Simulation summary

ScHfIn<sub>4</sub> (F-43m) by AM05 → mean density of states in a window of roughly ±0.2 eV centred on E<sub>F</sub> 0.483 states/eV per atom
AgInPb<sub>5</sub> (P4/mmm) by r2SCAN+SOC → mean density of states in a window of roughly ±0.2 eV centred on E<sub>F</sub> 0.484 states/eV per atom